kesterite SnZnAg2Te4 by G0W0 with spin-orbit coupling => computed electronic band gap 0.69 eV
Ba2PbAs2O8 [R-3m] by PBEsol => shear modulus 35 GPa, E-modulus 91 GPa
Bi3La4 [I-43d] by r2SCAN+rVV10 => volume per atom 34.2 A^3/atom
AlBa2Ge2 [Ibam] by r2SCAN => shear modulus 17 GPa, E-modulus 45 GPa
La4As3S [Cmmm] by r2SCAN+rVV10 => volume per atom 28.4 A^3/atom
AlBaBO4 [C2] by HSE06 => computed electronic band gap 5.86 eV
InCs3O3 [P21/c] by an optimally tuned hybrid (PBE-based) => short-range HFX fraction α_SR (tuned) 21.9 %, spread Ω of the Wannier function used in the optimal tuning 1.72 Å²
InHg2CuS4 [I-4] by HSE06 => computed smallest direct gap 0.67 eV